| compound | case | functional | remark | increase in s-electron count within the atomic sphere relative to the same atom without the defect |
|---|---|---|---|---|
| amorphous InGaZnO4 of low density (4.75 g/cm³) | In atom (with a share of the trapped electrons; neighbours O at 2.13 and 2.42 Å; nearest metal Zn at 3.34 Å; 2.55 Å from the defect) at interstitial H (charge -1; as a hydroxyl; nearest metals Zn at 2.4 Å, In at 2.6 Å, In at 2.6 Å, In at 2.9 Å and Zn at 3.2 Å) | DFT-r2SCAN | a learned potential made the glass; it may ionize in a larger cell; metals trap two of the electrons, and in HSE06 such forms are almost never as stable as charge +1 | 0.37 |